Within PBEsol+U, Sr3NiIrO6 (R-3c, no. 167) is found to have a strongest infrared line of 559 cm-1, a strongest infrared line's intensity of 1660 km/mol, a total infrared intensity of 6607 km/mol and a highest polar longitudinal frequency of 628 cm-1.